Calculated properties

Within DFT-r2SCAN, C1 Si1 (P3m1) is found to have a Fröhlich coupling constant α$_{h}$ of 0.61 and a Fröhlich coupling constant α$_{e}$ of 0.34.

Within DFT-r2SCAN, Bi1 Mg2 O6 Y1 (R3) (calculated at 300 K) is found to have a phonon frequency below which 50% of the heat is carried for a grain size of 100 nm of 79 cm^-1 and a phonon frequency below which 90% of the heat is carried for a grain size of 100 nm of 157 cm^-1.

Within r2SCAN+rVV10, ordered Ba$_{0.5}$Sr$_{0.5}$Te (R$\bar{3}$m) (calculated at 600 K) is found to have a phonon frequency below which 50% of the heat is carried for a grain size of 100 nm of 55 cm^-1 and a phonon frequency below which 90% of the heat is carried for a grain size of 100 nm of 90 cm^-1.

Mg2OS (Pmmn) was studied in DFT-r2SCAN, where its Frohlich mass (hole) equals 1.7 m0 and its Fröhlich effective mass for electrons equals 0.55 m0.